First-principles data

- CB4Cl6O (R3m, no. 160): r2SCAN+D3(BJ) (remark: doubtful: two programs disagree under rVV10) shortest distance from C to its first shell of neighbours 1.129 Å, longest distance from C to its first shell of neighbours 1.129 Å